* CaCu$_3$Ga$_2$ (P6/mmm): r2SCAN calculated bandgap energy 0.00 eV